compound  space group  theory  electron mass in the lightest direction [mₑ]  electron mass in the heaviest direction [mₑ]  density-of-states mass of the electrons [mₑ]  electrons' distance to the next band at their edge [eV]  electrons' least distance to the next band, among the states near their edge [eV]  distance from the electrons' edge to the other spin's [eV]
monoclinic ordered ZrSe₁.₅S₁.₅  Pm  a calculation of effective masses (r2SCAN on HSE06+D3's structure, without spin-orbit coupling)  0.18  2.42  0.77  0.59  0.44  0.00